First-principles data

Crystal	Case	Theory	Remark	Result
bare m-HfO2(001) surface	C atom (bonded to 3 H and C; one of 3 alike) of intact adsorbed GaEt3, θ = 0.95 nm⁻²	r2SCAN ΔSCF on r2SCAN+rVV10 geometries	its lab check passed, but had no case like this; the surface is metastable, as it has a lower form	EB(C 1s) (adsorbate-free surface E_vac = 0, calibrated to one experimental line) 289.80 eV
Ru(0001), with a quarter layer of O in hcp hollows (2×2)	C atom (in C6H8Ru; bonded to H, 2 C and Ru; one of 4 alike) of reacted (benzene)(1,3-cyclohexadiene)ruthenium (split into C6H8Ru (on O and Ru) and C6H6 (with no bond to the surface)), coverage 0.99 per nm²	r2SCAN ΔSCF on r2SCAN+rVV10 geometries	its lab check passed, but had no case like this; other products may be lower	C 1s core-level binding energy relative to EF (calibrated against one experimental peak) 283.98 eV
pristine GaN(10-10)	C atom (bonded to 3 H and Si; one of 3 alike) of intact adsorbed SiMe3Cl, θ = 1.01 nm⁻²	HSE06 ΔSCF on r2SCAN+rVV10 geometries	its lab check passed, but had no case like this; at best metastable, as a reacted form is lower	EB(C 1s) (adsorbate-free surface E_vac = 0, calibrated to one experimental line) 289.69 eV
α-cristobalite SiO2(101) with 4.9 Si-H groups per nm²	C atom (in C5H9O2; bonded to 2 C and O) of reacted acetylacetone (enol) (turned into C5H9O2 (with H from the slab, on Si)), θ = 0.61 nm⁻²	r2SCAN ΔSCF on r2SCAN+rVV10 geometries	its lab check passed, but had no case like this; other products may be lower	EB(C 1s) (adsorbate-free surface E_vac = 0, calibrated to one experimental line) 291.45 eV
pristine α-Al2O3(1-102)	C atom (in C2H3O2; bonded to 3 H and C) of reacted acetic acid (split into C2H3O2 (on Al) and H (on O)), θ = 0.82 nm⁻²	HSE06 ΔSCF on r2SCAN+rVV10 geometries	other products may be lower	EB(C 1s) (adsorbate-free surface E_vac = 0, calibrated to one experimental line) 290.88 eV
adsorbate-free Cu (111) facet	C atom (bonded to H and 2 C; one of 5 alike) of intact adsorbed SiPh(OMe)3, θ = 0.67 nm⁻²	r2SCAN ΔSCF on r2SCAN+rVV10 geometries	its lab check passed, but had no case like this	C 1s core-level binding energy relative to EF (calibrated against one experimental peak) 284.35 eV
β-Si3N4(0001) (6.0 OH/nm², 6.0 NH/nm²)	C atom (bonded to 3 H and Al; one of 2 alike) of intact adsorbed AlMe2(OiPr), θ = 0.67 nm⁻²	HSE06 ΔSCF on r2SCAN+rVV10 geometries	its lab check passed, but had no case like this; the surface is metastable, as it has a lower form	EB(C 1s) (adsorbate-free surface E_vac = 0, calibrated to one experimental line) 288.47 eV
Si(100)-(2×1):H with H–Si–Si–H dimers	C atom (in C5H7CuO2; bonded to 3 H and C; one of 2 alike) of the adsorbed product of the step Si-H* + Cu(acac)2 → Si-Cu(acac)* + Hacac, θ = 0.85 nm⁻²	r2SCAN ΔSCF on r2SCAN+rVV10 geometries	its lab check passed, but had no case like this; the product may have lower forms	EB(C 1s) (adsorbate-free surface E_vac = 0, calibrated to one experimental line) 289.66 eV
hydroxylated wurtzite ZnO(0001) surface with 5.6 OH per nm² in bridge sites	C atom (in C4H12GaN2; bonded to 3 H and N; C-N 1.47 Å; one of 2 alike) of the adsorbed product of the step O-H* + Ga(NMe2)3 → O-Ga(NMe2)2* + HNMe2, θ = 0.92 nm⁻²	r2SCAN ΔSCF on r2SCAN+rVV10 geometries	its lab check passed, but had no case like this; the slab has an unscreened polarization field; the slab's own field lowers the top's lines by roughly 0.2 eV against the substrate's; the product may have lower forms	EB(C 1s) (adsorbate-free surface E_vac = 0, calibrated to one experimental line) 288.78 eV
bare Mo(110)	C atom (bonded to 2 H, C and Si) of intact adsorbed (3-aminopropyl)triethoxysilane, coverage 0.65 per nm²	r2SCAN ΔSCF on r2SCAN+rVV10 geometries	its lab check passed, but had no case like this	C 1s core-level binding energy relative to EF (calibrated against one experimental peak) 284.82 eV
pristine Cu2O(111)	C atom (in C5HF6O2; bonded to O and 2 C; one of 2 alike) of reacted hexafluoroacetylacetone (enol) (split into C5HF6O2 (on Cu) and H (on O)), θ = 0.81 nm⁻²	r2SCAN ΔSCF on r2SCAN+rVV10 geometries	its lab check passed, but had no case like this; another termination may be more stable; the surface is metastable, as it has a lower form; includes a rearrangement of the slab; other products may be lower; less sure, as electrons probably drifted into a level that the hole pulls down	EB(C 1s) (adsorbate-free surface E_vac = 0, calibrated to one experimental line) 291.37 eV